Simulation summary

| formula | space group | method | average distance from the Hf site to its 4 nearest neighbors [angstrom] |
|---|---|---|---|
| GeHf2N4 | Pm | DFT-PBEsol | 2.042 |
| MgAl4HfN6 | Cm | DFT-PBEsol | 2.057 |